[WC] RuCo2Ni2Al5 [P4mm], (110) surface, t_film = 4.1 Å: work function = 4.64 eV
[DFT (PBEsol)] IrAu8 [I4/mmm], (110) surface, t_film = 18.2 Å: work function = 5.27 eV
[r2SCAN meta-GGA] MoCo2, (001) film, about 8 Å thick ({0001} on the underlying hexagonal axes), with Ru for the outermost Co: work function = 5.10 eV
[BEEF-vdW] In4HgTe3 [P2/c], (110) surface, t_film = 11.1 Å: work function = 4.62 eV